Calculated properties

Calculations on SnBeAsP(010) surface (Cc) (top layer As, then Sn, from the bulk band edges) with DFT-HSE06 yield an EA of 3.93 eV.
With r2SCAN+rVV10, we obtain for TaSeS (P3m1) a mean atomic volume of 20.7 A^3/atom.